1. initially clean Pt(111) after adsorption of 7.5 Cl atoms per nm², removal of one surface atom as PtCl2(g), 0.80 nm² cell: rev-vdW-DF2//r2SCAN+rVV10 (remark: not checked against measurements; an upper bound) removal energy of the most easily removed site found, with surface species providing any ligands 3.68 eV
2. densified form of amorphous SiO$_2$, one H2O molecule, at one cell's lowest site, centred 2.65 Å from the nearest atom of the undisturbed glass, closest contact H to O 1.98 Å: PBE0-D3(BJ) on r2SCAN+rVV10 geometries (remark: not checked against measurements; the glass is a bond-switching model) solution energy (relative to the free gas, negative if bound) -0.23 eV